First-principles data

Formula; Space group; Case; Method; Remark; Result
amorphous Ga-Zn mixed oxide with a molar Ga-to-Zn ratio of 2:1; -; "O atom (neighbours Zn at 1.92 Å (which has 4 O), Zn at 2.00 Å (4 O), Ga at 2.04 Å (5 O), Ga at 2.05 Å (5 O); 3.74 Å from the defect) at interstitial H (charge -1; as H on metal; nearest metals Ga at 1.5 Å, Ga at 2.6 Å, Ga at 2.8 Å, Ga at 3.1 Å and Zn at 3.1 Å)"; HSE06 ΔSCF on r²SCAN geometries; "not checked against measurements; a learned potential made the glass; usually not the lowest form at this charge; includes a lasting rearrangement of the glass; without the cell's charged background, about 0.2 eV higher per unit of positive charge"; O 1s binding energy relative to the average for oxygen in the defect-free film -0.27 eV
amorphous SiO2 surface with F at an areal density of 4.1 atoms/nm²; -; O atom (bonded to C and Hf, and to Si of the surface) of intact adsorbed Hf(OMe)4, areal coverage of 0.69 per square nanometer; PBEsol ΔSCF on r²SCAN+rVV10 geometries; "not checked against measurements; one small patch, and a learned potential made the glass; the surface is metastable, as it has a lower form; at best metastable, as a reacted form is lower"; O 1s core-electron binding energy shift (ΔCEBE) relative to O bonded to both C and Hf in gas-phase tetramethoxyhafnium 2.06 eV
monoclinic ZrO2(010) between TiN(001) electrodes with 5.5 more O per nm²; -; "O atom (bonded to 2 Zr at 1.99 to 2.18 Å and 1 La at 2.19 Å; bonded to the added La; 2.6 Å into the monoclinic ZrO2(010) from the electrode's outer plane) at La on Ti's site (0.6 Å outside the electrode's outer plane) in a stack"; LAK ΔSCF on r²SCAN geometries; "atoms' shifts narrowly missed their lab check; one small model of the interface; the shift's zero is unsure by a few tenths of an eV"; ΔBE(O 1s) vs. the defect-free m-ZrO2(010) mean at 3–5.5 Å from the metal -0.68 eV
amorphous HfO2 film on amorphous InGaZnO4; -; "O atom (bonded to 1 H at 0.97 Å and 2 Hf at 2.23 to 2.25 Å; bonded to the added H; at the interface) at interstitial H (charge +1; 0.4 Å into the amorphous HfO2 from the interface) in a stack"; PBEsol ΔSCF on HSE06 geometries; "atoms' shifts narrowly missed their lab check; one small model of the interface; includes a wider rearrangement of the stack"; "core-level O 1s binding-energy shift (relative to the mean line inside the atom's own layer without the defect) 1.42 eV; initial-state part of the O 1s shift (relative to the mean line inside the atom's own layer without the defect) 0.81 eV; final-state (screening) part of the O 1s shift (relative to the mean line inside the atom's own layer without the defect) 0.61 eV"
zircon (ZrSiO4); -; P_Si, charge -1, atom: O with 1 P at 1.56 Å and 2 Zr at 2.22 to 2.26 Å, 1.6 Å from the defect; r²SCAN ΔSCF; such values missed their lab check; "O 1s binding energy shift with respect to the pristine bulk 0.27 eV; initial-state contribution to the O 1s core-level shift relative to the perfect crystal 0.38 eV; final-state contribution to the O 1s core-level shift relative to the perfect crystal -0.11 eV"
InGaZnO4; P2/m; Sb on Ga's site, Ga and Zn ordered in rows, charge 0, atom: O with 2 Ga at 1.84 to 2.39 Å and 2 Zn at 1.94 to 1.96 Å, 4.1 Å from the defect; PBEsol ΔSCF on r²SCAN geometries; such values missed their lab check; "O 1s core-level shift relative to the same site in the perfect crystal -0.39 eV; ΔE_B(O 1s) relative to the perfect-crystal O site average -0.29 eV"
SiO2/4H-SiC(1-100) interface; -; "O atom (bonded to 3 Si at 1.72 to 1.84 Å; 4.8 Å from the defect's centre; 5.9 Å into the amorphous SiO2 from the other interface) at an O vacancy (charge +2; 4.6 Å into the amorphous SiO2 from the interface) in a stack"; PBEsol ΔSCF on HSE06 geometries; "atoms' shifts narrowly missed their lab check; one small model of the interface; atoms move off their sites; not converged with the cell's size"; "O 1s core-level shift relative to the same atom in the defect-free structure 2.79 eV; contribution of initial-state effects to the oxygen 1s XPS shift compared with the same atom without the defect 3.20 eV"
hydroxyl-covered hexagonal La2O3(0001) bearing 10.0 OH groups per square nanometer; -; "surface O atom (bonded to 3 La, and to Hf of the adsorbate; 0.3 Å below the adsorbate-free surface's top heavy atom) beside the adsorbed product of the step O-H* + O-Hf(C5H5)(NMe2)2* → (O)2Hf(C5H5)(NMe2)* + HNMe2 (earlier: HfCp(NMe2)3 binds at O-H and loses NMe2 as HNMe2), areal coverage of 0.83 per square nanometer"; PBEsol ΔSCF on r²SCAN+rVV10 geometries; "its lab check passed, but had no case like this; one of several forms of this termination; the surface is metastable, as it has a lower form; the substrate's O line converged slowly; the product may have lower forms; a little less sure, as it converged slowly"; O 1s BE shift from the substrate signal 0.86 eV
amorphous 4:2:3 indium-gallium-zinc oxide; -; hydroxyl's O at interstitial H (charge +1); LAK ΔSCF on r²SCAN geometries; "a learned potential made the glass; without the cell's charged background, about 0.2 eV higher per unit of positive charge; some sites aren't minima in HSE06; some sites include a lasting rearrangement of the glass"; "avg. ΔBE(O 1s) (24 sites, vs. mean O BE of the defect-free film) 1.53 eV; O 1s chemical shift with respect to the average O 1s binding energy in the defect-free film, lowest of 24 sites 0.76 eV; maximum ΔE_B(O 1s) over 24 sites, referenced to the mean for O in the defect-free film 2.13 eV; O 1s BE shift vs. the defect-free film's O mean (average of the 4 sites with 3 In as bonded neighbors) 1.74 eV"
amorphous In-Zn mixed oxide with a molar In-to-Zn ratio of 2:1; -; "O atom (neighbours Zn at 1.92 Å (which has 4 O), In at 2.04 Å (5 O), In at 2.13 Å (6 O); 3.05 Å from the defect) at an O vacancy holding one H (charge -1; as H on metal; the missing O was bonded to 3 In and 1 Zn; nearest metals In at 1.8 Å, In at 2.3 Å, Zn at 2.7 Å, In at 3.7 Å and In at 3.8 Å)"; r²SCAN ΔSCF; "not checked against measurements; a learned potential made the glass; it may ionize in a larger cell; metals trap two of the electrons, and in HSE06 such forms are almost never as stable as charge +1; without the cell's charged background, about 0.2 eV higher per unit of positive charge"; O 1s binding energy relative to the average for oxygen in the defect-free film -1.03 eV
amorphous 4:1:1 indium-gallium-zinc oxide; -; "O atom (of a hydroxyl; neighbours In at 2.14 Å (which has 6 O), In at 2.21 Å (5 O); H at 0.985 Å; 0.99 Å from the defect) at interstitial H (charge -1; as a hydroxyl; nearest metals In at 2.6 Å, In at 2.7 Å, In at 2.7 Å, In at 3.0 Å and In at 3.1 Å)"; HSE06 ΔSCF on r²SCAN geometries; "a learned potential made the glass; it may ionize in a larger cell; metals trap two of the electrons, and in HSE06 such forms are almost never as stable as charge +1; without the cell's charged background, about 0.2 eV higher per unit of positive charge"; O 1s binding energy relative to the average for oxygen in the defect-free film 0.81 eV
amorphous In-Ga mixed oxide with a molar In-to-Ga ratio of 1:2; -; "O atom (neighbours Ga at 1.88 Å (which has 4 O), Ga at 1.96 Å (6 O), Ga at 2.12 Å (4 O), In at 2.24 Å (6 O); 2.52 Å from the defect) at an O vacancy holding two H (charge 0; as two H on metals; the missing O was bonded to 3 Ga; nearest metals Ga at 1.9 Å, Ga at 2.3 Å, Ga at 2.4 Å, Ga at 2.9 Å and Ga at 3.0 Å)"; LAK ΔSCF on r²SCAN geometries; "not checked against measurements; a learned potential made the glass"; O 1s binding energy relative to the average for oxygen in the defect-free film -0.10 eV
a-SiO2/a-InGaZnO4 stack (model 2); -; "O atom (bonded to 2 Si at 1.61 to 1.62 Å with an angle of 138°; 3.1 Å from the defect's centre; 2.3 Å into the amorphous SiO2 from the interface) at an O vacancy with added F (charge +1; 0.5 Å into the amorphous SiO2 from the interface) in a stack"; r²SCAN ΔSCF on HSE06 geometries; "atoms' shifts narrowly missed their lab check; one small model of the interface; includes a wider rearrangement of the stack; includes this model's interface dipole"; core-level shift (CLS) of O 1s from its mean binding energy inside the pristine (defect-free) amorphous InGaZnO4 2.38 eV
amorphous Al2O3 film on amorphous InGaZnO4; -; "O atom (bonded to 1 H at 0.97 Å, 1 Ga at 1.85 Å and 1 Zn at 1.94 Å; bonded to the added H; 1.5 Å into the amorphous InGaZnO4 from the interface) at Sn on Ga's site with added H (charge +2; 2.0 Å into the amorphous InGaZnO4 from the interface) in a stack"; HSE06 ΔSCF; "atoms' shifts narrowly missed their lab check; one small model of the interface; includes a wider rearrangement of the stack"; core-level shift (CLS) of O 1s from its mean binding energy inside the pristine (defect-free) amorphous InGaZnO4 1.92 eV
SiO2/Si(111) interface; -; "O atom (bonded to 1 H at 0.96 Å and 1 Si at 1.61 Å with an angle of 115°; 3.1 Å from the defect's centre; 4.5 Å into the amorphous SiO2 from the interface) at a Si dangling bond (backed by two O and one Si) with added F (charge 0; 1.6 Å into the amorphous SiO2 from the interface) in a stack"; r²SCAN ΔSCF on HSE06 geometries; "atoms' shifts narrowly missed their lab check; one small model of the interface"; O 1s core-level shift relative to the same atom in the defect-free structure -0.45 eV
monoclinic ZrO2; P21/c; La on Zr's site next to interstitial H, charge 0, atom: O with 2 Zr at 1.99 to 2.10 Å and 1 La at 2.25 Å, 2.3 Å from the defect; r²SCAN ΔSCF; such values missed their lab check; "O 1s core-level shift relative to the same site in the perfect crystal -0.34 eV; ΔE_B(O 1s) relative to the perfect-crystal O site average -0.57 eV; initial-state contribution to the O 1s core-level shift relative to the same site in the perfect crystal -0.38 eV; screening contribution to the O 1s binding-energy shift with respect to the corresponding site in the pristine crystal 0.04 eV"
amorphous In-Zn oxide (In:Zn = 5:1); -; "O atom (of a hydroxyl; neighbours Zn at 1.91 Å (which has 5 O), In at 2.10 Å (5 O); H at 1.005 Å; 1.0 Å from the defect) at interstitial H (charge -1; as a hydroxyl; nearest metals Zn at 2.3 Å, Zn at 2.6 Å, In at 2.7 Å, In at 2.7 Å and In at 3.0 Å)"; LAK ΔSCF on r²SCAN geometries; "a learned potential made the glass; it may ionize in a larger cell; metals trap two of the electrons, and in HSE06 such forms are almost never as stable as charge +1; includes a lasting rearrangement of the glass; without the cell's charged background, about 0.2 eV higher per unit of positive charge"; O 1s binding energy relative to the average for oxygen in the defect-free film 1.05 eV
amorphous In-Ga-Zn oxide (In:Ga:Zn = 1:4:1); -; "O atom (of a hydroxyl; neighbours Ga at 1.83 Å (which has 4 O), Zn at 2.01 Å (5 O); H at 1.008 Å; 1.01 Å from the defect) at interstitial H (charge +1; as a hydroxyl; nearest metals Ga at 2.3 Å, Ga at 2.4 Å, Zn at 2.5 Å, Zn at 2.6 Å and Ga at 3.1 Å)"; r²SCAN ΔSCF; "a learned potential made the glass; without the cell's charged background, about 0.2 eV higher per unit of positive charge"; O 1s binding energy relative to the average for oxygen in the defect-free film 1.48 eV
amorphous In-Zn mixed oxide with a molar In-to-Zn ratio of 1:5; -; "O atom (of a hydroxyl; neighbours Zn at 1.98 Å (which has 3 O), Zn at 2.01 Å (5 O), Zn at 2.08 Å (4 O); H at 0.996 Å; 1.0 Å from the defect) at interstitial H (charge -1; as a hydroxyl; nearest metals Zn at 2.4 Å, Zn at 2.4 Å, Zn at 2.4 Å, Zn at 2.6 Å and Zn at 2.7 Å)"; HSE06 ΔSCF on r²SCAN geometries; "a learned potential made the glass; metals trap two of the electrons, and in HSE06 such forms are almost never as stable as charge +1; includes a lasting rearrangement of the glass; without the cell's charged background, about 0.2 eV higher per unit of positive charge"; O 1s binding energy relative to the average for oxygen in the defect-free film 1.43 eV
rhombohedral LaAlO3; R-3c; Hf on Al's site next to a vacancy of O, charge +1, atom: O with 1 Al at 1.86 Å, 1 Hf at 2.01 Å and 4 La at 2.59 to 2.93 Å, 2.0 Å from the defect; r²SCAN ΔSCF; such values missed their lab check; "O 1s binding energy shift with respect to the pristine bulk 0.44 eV; initial-state contribution to the O 1s core-level shift relative to the perfect crystal 0.63 eV; final-state contribution to the O 1s core-level shift relative to the perfect crystal -0.19 eV"
amorphous In-Ga-Zn oxide (In:Ga:Zn = 5:1:6); -; O atom (neighbours Zn at 2.01 Å (which has 5 O), Zn at 2.02 Å (4 O), Zn at 2.12 Å (4 O), In at 2.21 Å (5 O)), defect-free, quenched sample 7; HSE06 ΔSCF on r²SCAN geometries; "not checked against measurements; a learned potential made the glass"; O 1s binding energy relative to the average for oxygen in the defect-free film -0.19 eV
monoclinic HfO2; P2_1/c; Nb_Hf-La_Hf, charge 0, atom: O with 1 Nb at 1.95 Å and 2 Hf at 2.13 to 2.18 Å, 1.9 Å from the defect; r²SCAN ΔSCF; such values missed their lab check; "O 1s core-level shift relative to the same site in the perfect crystal 0.40 eV; ΔE_B(O 1s) relative to the perfect-crystal O site average 0.16 eV; initial-state contribution to the O 1s core-level shift relative to the same site in the perfect crystal 0.65 eV; screening contribution to the O 1s binding-energy shift with respect to the corresponding site in the pristine crystal -0.25 eV"
bare (111) surface of cubic bixbyite In2O3; -; O atom (bonded to O and In of the surface) of adsorbed atomic O, areal coverage of 0.56 per square nanometer; PBEsol ΔSCF on r²SCAN+rVV10 geometries; "not checked against measurements; a bond of the surface opens"; oxygen 1s core-electron binding energy shift (ΔCEBE) from O bonded to 2 H in gaseous H2O -4.00 eV
bare W(110) surface; -; "O atom (in C5H7CuO2; bonded to C and Cu, and to W of the surface) of the adsorbed product of the step Cu(acac)2 → Cu(acac)* + acac*, areal coverage of 0.88 per square nanometer"; RPBE ΔSCF on r²SCAN+rVV10 geometries; "not checked against measurements; the product may have lower forms"; work-function-corrected O 1s binding energy shift vs. O with 2 bonded H neighbours in H2O vapour (Φ of the adsorbate-free surface added) -4.38 eV
amorphous 1:3:6 indium-gallium-zinc oxide; -; "O atom (of a hydroxyl; neighbours Zn at 2.05 Å (which has 4 O), Zn at 2.06 Å (4 O), Zn at 2.09 Å (4 O); H at 1.005 Å; 1.0 Å from the defect) at interstitial H (charge +1; as a hydroxyl; nearest metals Zn at 2.3 Å, Zn at 2.4 Å, Zn at 2.8 Å, Zn at 2.9 Å and In at 2.9 Å)"; r²SCAN ΔSCF; "a learned potential made the glass; without the cell's charged background, about 0.2 eV higher per unit of positive charge"; O 1s binding energy relative to the average for oxygen in the defect-free film 1.35 eV
bare Ru(0001) surface; -; "O atom (bonded to H and P; one of 2 alike) of intact adsorbed BuPO3H2, areal coverage of 0.63 per square nanometer"; RPBE ΔSCF on r²SCAN+rVV10 geometries; not checked against measurements; core-level O 1s binding-energy shift (relative to O bonded to H and P in gaseous BuPO3H2, after adding the adsorbate-free surface's work function) -1.56 eV
amorphous HfO2 film on amorphous InGaZn4O7; -; "O atom (bonded to 2 Zn at 1.97 to 2.04 Å and 1 In at 2.05 Å; 2.8 Å from the defect's centre; 5.5 Å into the amorphous InGaZn4O7 from the interface) at an O vacancy (charge +2; 5.5 Å into the amorphous InGaZn4O7 from the interface) in a stack"; HSE06 ΔSCF; "atoms' shifts narrowly missed their lab check; one small model of the interface; includes a wider rearrangement of the stack"; core-level shift (CLS) of O 1s from its mean binding energy inside the pristine (defect-free) amorphous InGaZn4O7 0.31 eV
amorphous In-Zn mixed oxide with a molar In-to-Zn ratio of 1:3; -; "O atom (of a hydroxyl; neighbours Zn at 1.94 Å (which has 4 O), In at 2.07 Å (6 O); H at 1.001 Å; 1.0 Å from the defect) at interstitial H (charge +1; as a hydroxyl; nearest metals Zn at 2.4 Å, Zn at 2.5 Å, In at 2.6 Å, In at 2.9 Å and Zn at 2.9 Å)"; LAK ΔSCF on r²SCAN geometries; "a learned potential made the glass; includes a lasting rearrangement of the glass; without the cell's charged background, about 0.2 eV higher per unit of positive charge"; O 1s binding energy relative to the average for oxygen in the defect-free film 0.94 eV
dimerized (100) surface of Si0.5Ge0.5 with (2×1) periodicity and one hydrogen atom adsorbed on each dimer atom; -; "O atom (in C4H9O; bonded to C, and to Si of the surface) of reacted tBuOH (split into C4H9O (on Si) and H (on Ge)), areal coverage of 0.82 per square nanometer"; PBEsol ΔSCF on r²SCAN+rVV10 geometries; "not checked against measurements; one random arrangement of the alloy; other products may be lower"; core-level O 1s binding-energy shift (relative to O bonded to H and C in gaseous tBuOH) -2.14 eV
cubic Sc2O3; Ia-3; V_Sc-F_O, charge -2, on the Sc site with 6 O at 2.12 Å, atom: O with 3 Sc at 1.97 to 2.08 Å, 2.4 Å from the defect; HSE06 ΔSCF on r²SCAN geometries; such values missed their lab check; O 1s binding energy shift with respect to the pristine bulk -1.30 eV
amorphous In-Zn mixed oxide with a molar In-to-Zn ratio of 1:1; -; "O atom (neighbours Zn at 1.95 Å (which has 4 O), Zn at 1.95 Å (4 O), In at 2.08 Å (6 O), In at 2.53 Å (5 O); 2.95 Å from the defect) at an O vacancy holding one H (charge -1; as H on metal; the missing O was bonded to 1 In and 2 Zn; nearest metals Zn at 1.7 Å, Zn at 1.9 Å, In at 2.1 Å, Zn at 3.3 Å and Zn at 3.5 Å)"; r²SCAN ΔSCF; "not checked against measurements; a learned potential made the glass; it may ionize in a larger cell; metals trap two of the electrons, and in HSE06 such forms are almost never as stable as charge +1; without the cell's charged background, about 0.2 eV higher per unit of positive charge"; O 1s binding energy relative to the average for oxygen in the defect-free film 0.01 eV
bare Ta(110); -; O atom (bonded to C, and to 3 Ta of the surface) of intact adsorbed acetylacetone (enol), coverage 0.81 per nm²; r²SCAN ΔSCF on r²SCAN+rVV10 geometries; not checked against measurements; "core-level O 1s binding-energy shift (relative to O bonded to C in gaseous Hacac, after adding the adsorbate-free surface's work function) -0.39 eV; initial-state part of the O 1s shift (relative to O bonded to C in gaseous Hacac, after adding the adsorbate-free surface's work function) 2.81 eV; final-state (screening) part of the O 1s shift (relative to O bonded to C in gaseous Hacac, after adding the adsorbate-free surface's work function) -3.20 eV"